dhcp Al, (0001) facet, film 7.1 angstroms in thickness; DFT (LDA); electron work function: 3.94 eV [observed: Al (α-Al, fcc, Fm-3m): work function = 4.28 eV]
Ru2GeSi in P21, (100) surface, 9.5 Å film; DFT-PBEsol; mean NN distance: 2.430 Å; film thickness measured between the outermost atomic centers: 8.043 Å; minimum interatomic distance: 2.373 Å